{"compound": "gaseous LaCl(NEt2)", "system": "name: chloro(diethylamido)lanthanum", "method": "ωB97M-V//ωB97X-D3(BJ)", "remark": "not checked against measurements", "adiabatic ionization energy (the cation is rearranged) [eV]": 4.92}
{"compound": "Hf (hafnium metal)", "space_group": "P6_3/mmc, No. 194", "system": "cleavage fracture on (0001) planes, bulk interplanar distance at the cut d = 2.52 Å", "method": "RPBE on rescaled r²SCAN geometries", "remark": "not checked against measurements; may be of another magnetic state", "relaxed work of separation (both faces together, in the 1×1 cell) [J/m²]": 3.27, "rigid work of separation (both faces together, unrelaxed) [J/m²]": 3.49, "peak traction (in rigid separation, estimated at r2SCAN's peak opening) [GPa]": 18.1}